{"formula": "2H-SnS₂", "case": "+1.8% shear strain between [1-100] and [0001]", "xc": "PBE+D3(BJ)", "lowest q = 0 optical phonon frequency ν_opt (minus sign if imaginary) [cm⁻¹]": 201.0}
{"formula": "monoclinic MoAs₂", "sg": "C2/m", "case": "started as C2/m", "xc": "WC", "density of electronic states g(E) within roughly 0.2 eV on either side of the Fermi level [states/eV per atom]": 0.347}